Formula  Space group  System  Theory  Remark  Result  measured
Al₂CuIrRu₂  P4/mmm, tetragonal  Au on the Ru site, 1 of 8 replaced  BLYP  doubtful: it includes the strain energy of another functional's geometry  ΔE_sub -0.21 eV  -
chalcopyrite-type zinc tin phosphide  -  Ag on the Sn site, 1 of 8 replaced  SevenNet-0+D3(BJ) (machine-learned potential)  -  ΔE_sub 2.50 eV  -
GaTi₂  I4/mmm, tetragonal  neutral Ti on the Ga site, 27 atoms/cell  r²SCAN  -  mean outward displacement of first-shell atoms from the defect site 0.032 angstrom; maximum atomic displacement in the host lattice 0.207 angstrom  -
SrSnO3  Imma  -  HSE  -  calculated largest spacing between adjacent energy levels near the Fermi level 3.544 eV; calculated HOMO-LUMO gap 3.544 eV  SrSnO3 (orthorhombic, Pnma): optical gap = 3.88 eV (powder, UV-Vis reflectance)
Ba2RuO2Se2  C2/m  (010) surface, 4.0 Å film  HSE12s  -  maximum spin magnetic moment on a single atom 1.301 μ_B  -
(110) AlCoCuTa surface  F4̄3m, cubic  t_film = 8.4 Å  r²SCAN  -  workfunction 4.71 eV  -
D022 tantalum trialuminide  I4/mmm, tetragonal  -  r2SCAN+D3(BJ)-ATM  -  N(E) within ~0.4 eV of E_F 0.161 states/eV per atom  -
Ge₇Si₆Sn₃  Cm, monoclinic  P on the Ge site (site 2 of 7), 1 of 14 replaced  GGA-PBEsol  doubtful  N(E) within ~0.4 eV of E_F 0.165 states/eV per atom  -
Ga₄SSe₂Te  P3m1, trigonal  Cl on the S site, 1 of 4 replaced  r2SCAN+D3(BJ)  doubtful: the moment doesn't fit the electron count, so bands are partly filled on this k-mesh  total spin moment per cell 0.679 μ_B; maximum spin magnetic moment on a single atom 0.056 μ_B  -
ClSbSe  -  I on the Cl site in a sheet, 1 of 12 replaced  r²SCAN  doubtful  CBM depth below vacuum 4.45 eV  -
filled skutterudite Fe₄P₁₂Th  -  neutral vacancy on the P sublattice, 34 atoms/cell  mTASK  -  calculated largest spacing between adjacent energy levels near the Fermi level 0.296 eV; calculated HOMO-LUMO gap 0.296 eV  -
(0001) Co₃Ni₃Pt surface  P6₃/m, hexagonal  t_film = 8.2 Å  HSE  doubtful: it includes the strain energy of another functional's geometry  E_surf 1.33 J/m^2  -
Au₃BiMg₄  R3̄m, rhombohedral  -  GGA-PBEsol  -  N(E) within ~0.4 eV of E_F 0.284 states/eV per atom  -
B2AsP  Pmc21  -  MS1  -  energy of mixing ΔE_mix (reference states: BP and BAs, both in space group P63mc) 8.028 meV/atom  -
SSe₉Sn₃Ti₂  P1, triclinic  neutral vacancy on the Sn sublattice (site 2 of 3), 30 atoms/cell  optB88-vdW  -  N(E) within ~0.4 eV of E_F 0.426 states/eV per atom  -
Ag₂LaZn₂  I4/mmm, tetragonal  -  r2SCAN+SOC  -  formation enthalpy -0.26 eV per atom  -
Bi₂ClS₄Sc  C2/m, monoclinic  -  LDA  doubtful: it includes the strain energy of another functional's geometry  formation enthalpy -1.20 eV per atom  -
Co₇NiPd₂  P3m1, trigonal  -  r²SCAN  -  N(E) within ~0.4 eV of E_F 0.746 states/eV per atom; electron spin polarization in an energy window around E_F -65.90 %; maximum spin magnetic moment on a single atom 2.131 μ_B  -
(101̄0) MoRu₆W surface  P3̄m1, trigonal  t_film = 9.4 Å  HSE  -  N(E) within ~0.2 eV of E_F 0.588 states/eV per atom  -
(100) Ga₂LaPdSi surface  Imm2, orthorhombic  t_film = 6.3 Å  r²SCAN  -  E_surf 1.23 J/m^2  -
CuMgMn₃O₈  C2/m, monoclinic  vanadium on the Mn site (site 1 of 2), 1 of 6 replaced  r²SCAN  -  maximum spin magnetic moment on a single atom 3.720 μ_B  -
La2NiGaSi2  Imm2  -  HSE  doubtful: it includes the strain energy of another functional's geometry  formation enthalpy -0.81 eV per atom  -
Ba₂GaMg₂  C2/c, monoclinic  neutral Ga on the Mg site, 40-atom supercell, referenced to the pure elements  rMS-RPBEl  doubtful: it includes the strain energy of another functional's geometry  E_form -0.72 eV  -
(112̄0) Au₃Bi₃In₄ surface  P3m1, trigonal  t_film = 4.4 Å  HSE12  doubtful  calculated band gap 0.41 eV  -